With DFT-LDA, we obtain for a free-standing 2D crystal of CuSnO2 in P4mm (1 layer) (remark: doubtful) an electronic density of states near the Fermi level (within about 0.2 eV) of 0.221 states/eV per atom. Calculations on ScCuSi in P-62m with PW91 yield an electronic density of states near the Fermi level (within about 0.2 eV) of 0.194 states/eV per atom. Calculations on ZnCdO2 in P4/mmm with PBEsol+D4 (remark: doubtful) yield an electronic density of states near the Fermi level (within about 0.2 eV) of 0.041 states/eV per atom. With DFT (PBEsol), we obtain for the (010) surface of PtCu3 in C2/m (5.4 Å film) (remark: doubtful) an electronic density of states near the Fermi level (within about 0.2 eV) of 0.401 states/eV per atom.